Calculations on W5V4Ti (P4/mmm) with DFT (r2SCAN) yield a plasma frequency ω_p of 6.46 eV, a root-mean-square Fermi velocity of 4.80 ×10⁵ m/s, a resistivity–mean free path product (ρλ) of 6.24 ×10⁻¹⁶ Ω m², a smallest principal plasma frequency of 4.89 eV, a highest plasma frequency ω_p in any direction of 7.12 eV and a ρλ product along the best axis of 5.14 ×10⁻¹⁶ Ω m².